Ag2CuGaO4 (space group P2/m) by Meep, on r2SCAN+U with the gap of HSE06 → extinction ratio of the wire-grid polariser at a wavelength of 365 nm 13.2 dB, TM transmittance of the wire-grid polarizer at 365 nm 71 %
NdRh3H6 (space group Cm) by Meep, on r2SCAN → extinction ratio of the wire-grid polariser at a wavelength of 365 nm 16.9 dB, TM transmittance of the wire-grid polarizer at 365 nm 70 %
tetragonal LaRuSi3 (space group No. 107), gap: HSE06, wavelength: 365, period: 100, width: 30, height: 150 by Meep, on PBEsol → extinction ratio of the wire-grid polariser at a wavelength of 365 nm 29.6 dB, TM transmittance of the wire-grid polarizer at 365 nm 65 %
TaSiAs (space group P4/nmm), gap: HSE06, wavelength: 365, period: 100, width: 30, height: 200 by Meep, on r2SCAN → extinction ratio of the wire-grid polariser at a wavelength of 365 nm 61.5 dB, TM transmittance of the wire-grid polarizer at 365 nm 52 %
BiCrTeO6 (space group P-31c) by Meep, on r2SCAN with the gap of HSE06 → extinction ratio of the wire-grid polariser at a wavelength of 365 nm 0.1 dB, TM transmittance of the wire-grid polarizer at 365 nm 96 %
tetragonal CaAu4Cd2 (space group No. 139) by Meep, on r2SCAN → extinction ratio of the wire-grid polariser at a wavelength of 365 nm 17.0 dB, TM transmittance of the wire-grid polarizer at 365 nm 61 %
monoclinic PuFeAl (space group No. 12) by Meep, on r2SCAN → extinction ratio of the wire-grid polariser at a wavelength of 365 nm 28.8 dB, TM transmittance of the wire-grid polarizer at 365 nm 66 %
tetragonal HgIn4Te3 (space group No. 140) by Meep, on r2SCAN+rVV10 → extinction ratio of the wire-grid polariser at a wavelength of 365 nm 30.7 dB, TM transmittance of the wire-grid polarizer at 365 nm 71 %
monoclinic AgHgO2 (space group No. 14) by Meep, on r2SCAN+rVV10 → extinction ratio of the wire-grid polariser at a wavelength of 365 nm 10.5 dB, TM transmittance of the wire-grid polarizer at 365 nm 69 %
tetragonal Li4BaPb8 (space group No. 139) by Meep, on r2SCAN → extinction ratio of the wire-grid polariser at a wavelength of 365 nm 25.7 dB, TM transmittance of the wire-grid polarizer at 365 nm 72 %
PrMgPb (space group I4/mmm) by Meep, on r2SCAN → extinction ratio of the wire-grid polariser at a wavelength of 365 nm 37.4 dB, TM transmittance of the wire-grid polarizer at 365 nm 64 %
tetragonal W3Si4 (space group No. 139) by Meep, on r2SCAN → extinction ratio of the wire-grid polariser at a wavelength of 365 nm 47.9 dB, TM transmittance of the wire-grid polarizer at 365 nm 59 %